Calculated properties

a learned potential, quasi-harmonic to first order, on a structure that the potential relaxed and DFT didn't run on ZrReCo [Imma] finished: thermal expansion along c at 300 K by a learned potential = 3.0 10⁻⁶/K
the Bethe-Salpeter equation for an X-ray absorption spectrum (on r2SCAN's bands) run on MgSc₃NOF₁₂ [R3m] finished: cross-section at the first peak of the N K edge by the Bethe-Salpeter equation = 17.63 Mb
r²SCAN run on MgRhPdSb [P4/nmm] finished: density = 8.97 g/cm³, cohesive energy = 3.99 eV/atom, states at Fermi level = 0.36 per eV per atom
rev-vdW-DF2 run on Hg₃S₂O₇ [C2/c] finished: formation energy = -0.97 eV per atom
r2SCAN+U run on AlCrV2O8 [C2/m] finished: theoretical least direct gap = 2.82 eV
perturbation theory (r2SCAN) run on spinel CdIn₂Se₄, temperature: 600, bands: hse06, carriers: holes, doping: 19 finished: electronic permittivity, as AMSET was given it = 8.0
r2SCAN+rVV10 run on AcInGa [P6₃mc] finished: magnetic moment = 0.00 μB per atom
r2SCAN+rVV10 run on (010)-oriented CdBe₂Te₃ surface [Cc] finished: surface energy = 0.47 J/m²